Compound; Symmetry; System; Method; Remark; Surface energy [J/m2]
Eu2PBr; R-3m; (10-10) surface, 6.1 Å film; GGA-PBEsol; -; 0.9
CaPdAgZn; R3m; (11-20) surface, 4.4 Å film; GGA-PBEsol; -; 1.0
C40 niobium disilicide (11-20) surface; P6422, No. 181; film thickness 8.7 Å; r²SCAN; -; 2.1
orthorhombic HfTi2GeO8 (001) surface; Immm, No. 71; film thickness 9.8 Å; r²SCAN; -; 0.9
orthorhombic ScHfNi (001) surface; Pnma, No. 62; film thickness 15.3 Å; optB86b-vdW; doubtful: it includes the strain energy of another functional's geometry; 1.9
InGa4AlSb6; Cm; (010) surface, 6.5 Å film; HISS+SOC; doubtful: it includes the strain energy of another functional's geometry; 0.5
rhombohedral La2Pd6P (0001) surface; R-3m, No. 166; film thickness 22.6 Å; rev-vdW-DF2; doubtful: it includes the strain energy of another functional's geometry; 1.2
monoclinic Rb2CaZn2S4 (010) surface; C2/m, No. 12; film thickness 4.0 Å; r²SCAN; -; 0.4
orthorhombic La2Au (001) surface; Pnma, No. 62; film thickness 9.4 Å; SG4; doubtful: it includes the strain energy of another functional's geometry; 0.9
YbMgGe; Pnma; (100) surface, 14.4 Å film; r²SCAN; -; 1.0
TaFeGe; Pnma; (010) surface, 3.8 Å film; GGA-PBEsol; -; 2.2
orthorhombic TaW3Mo4 (010) surface; Immm, No. 71; film thickness 4.5 Å; PET-MAD-S 1.6 (machine-learned potential); -; 3.1
tetragonal neptunium diarsenide (NpAs2); P4/nmm, No. 129; (100) surface, film thickness 7.8 Å; PBEsol+SOC; -; 1.5
Hf3IrAl3Si2; P-62m; (10-10) surface, 17.0 Å film; optB88-vdW; doubtful: it includes the strain energy of another functional's geometry; 1.5
tetragonal Sc3Ru2Au (110) surface; P4/mmm, No. 123; film thickness 9.2 Å; GGA-PBEsol; -; 1.9
tetragonal Ru2CuO6 (100) surface; P42/mnm, No. 136; film thickness 9.0 Å; HSE; doubtful: it includes the strain energy of another functional's geometry; 0.9